DFT results

Al on Zn's site in zinc-blende ZnSe (F-43m) (charge +1, no free-carrier scattering, 1e20 defects/cm³) was studied in r2SCAN + T-matrix and Boltzmann transport (remark: this method missed its lab check on dopants that give free carriers; the defect's scattering is probably a little low), where its lattice thermal conductivity at 300 K (with only the defect's force-constant change) equals 16.8 W/(m K).